Simulation summary

## Heusler NbRu₂Al, +1.5% (001) biaxial strain
PBEsol results
remark: without LO-TO splitting
highest-frequency Γ mode without LO–TO splitting: 308 cm⁻¹